Calculations on La2Pt2In in P4/mbm, #127 with r2SCAN-L yield a reflectance at 589 nm of 47.16 %, a refractive index at 589 nm of 2.644, an extinction coefficient at 589 nm of 2.596, a refractive index at 193 nm of 1.159 and an extinction coefficient at 193 nm of 2.160.
With SOGGA11, we obtain for Zn2SnS4 in P-42m, #111 a reflectance at 589 nm of 19.48 %, a refractive index at 589 nm of 2.573, an extinction coefficient at 589 nm of 0.123, a refractive index at 193 nm of 2.101 and an extinction coefficient at 193 nm of 1.195.
Calculations on BaCoS2O8 in C2/m, #12 with PBEsol yield a reflectance at 589 nm of 8.854 %, a refractive index at 589 nm of 1.847, an extinction coefficient at 589 nm of 0.005, a refractive index at 193 nm of 1.987 and an extinction coefficient at 193 nm of 0.232.
Calculations on Ca6Sb5P in P31m with PBEsol yield a reflectance at 589 nm of 32.63 %, a refractive index at 589 nm of 2.889, an extinction coefficient at 589 nm of 1.424, a refractive index at 193 nm of 1.311 and an extinction coefficient at 193 nm of 2.123.
With r2SCAN, we obtain for LaPt4Si in Cmmm, #65 a reflectance at 589 nm of 59.81 %, a refractive index at 589 nm of 2.697, an extinction coefficient at 589 nm of 3.630, a refractive index at 193 nm of 1.706 and an extinction coefficient at 193 nm of 1.644.
With r2SCAN, we obtain for Y substituting for Zr in ZrVB4 in P6/mmm (1 in 4) a reflectance at 589 nm of 53.63 %, a refractive index at 589 nm of 2.932, an extinction coefficient at 589 nm of 3.136, a refractive index at 193 nm of 2.108 and an extinction coefficient at 193 nm of 1.711.
Calculations on lead zirconate (PbZrO3) in R-3c, #167 with HSE06+BSE yield a reflectance at 589 nm of 21.34 % and a refractive index at 589 nm of 2.717. In the lab, PbZrO3 (Pbam) shows a refractive index of 2.18 (at 589 nm, middle principal value).
Calculations on BaPtAuBiSb in P21/m, #11 with PBEsol yield a reflectance at 589 nm of 48.86 %, a refractive index at 589 nm of 2.945, an extinction coefficient at 589 nm of 2.733, a refractive index at 193 nm of 1.393 and an extinction coefficient at 193 nm of 1.984.
Calculations on a substitutional gold impurity at the copper site (Au_Cu) in FrCuF3 in I4/mcm, #140 (substituted fraction x = 1/6) with EV93 yield a reflectance at 589 nm of 0.883 %, a refractive index at 589 nm of 1.040, an extinction coefficient at 589 nm of 0.188, a refractive index at 193 nm of 1.699 and an extinction coefficient at 193 nm of 0.127.
With PBEsol, we obtain for spinel FeRh2S4 a reflectance at 589 nm of 51.63 %, a refractive index at 589 nm of 3.441, an extinction coefficient at 589 nm of 2.955, a refractive index at 193 nm of 1.782 and an extinction coefficient at 193 nm of 1.828.
Calculations on a substitutional gallium impurity at the silicon site (Ga_Si) in GeSiN2O in Cc, #9 (x_Ga = 16.7%) with r2SCAN yield a reflectance at 589 nm of 8.120 %, a refractive index at 589 nm of 1.792, an extinction coefficient at 589 nm of 0.080, a refractive index at 193 nm of 2.375 and an extinction coefficient at 193 nm of 0.463.
With PBEsol, we obtain for Zr4Se3S in C2, #5 a reflectance at 589 nm of 46.28 %, a refractive index at 589 nm of 3.269, an extinction coefficient at 589 nm of 2.474, a refractive index at 193 nm of 2.325 and an extinction coefficient at 193 nm of 2.387.
With r2SCAN, we obtain for CuAl2-type In2Cu a reflectance at 589 nm of 80.67 %, a refractive index at 589 nm of 2.065, an extinction coefficient at 589 nm of 5.774, a refractive index at 193 nm of 0.415 and an extinction coefficient at 193 nm of 1.980.
With LDA, we obtain for V5Ru in Cmmm, #65 a reflectance at 589 nm of 60.99 %, a refractive index at 589 nm of 3.716, an extinction coefficient at 589 nm of 3.982, a refractive index at 193 nm of 0.926 and an extinction coefficient at 193 nm of 2.559.
With PBEsol, we obtain for Ba2Mg6Si3 in P-62m a reflectance at 589 nm of 56.19 %, a refractive index at 589 nm of 3.719, an extinction coefficient at 589 nm of 3.419, a refractive index at 193 nm of 0.568 and an extinction coefficient at 193 nm of 1.635.
With r2SCAN, we obtain for Sr4SnS5 in I4/m (remark: doubtful) a reflectance at 589 nm of 30.90 %, a refractive index at 589 nm of 1.712 and an extinction coefficient at 589 nm of 1.599.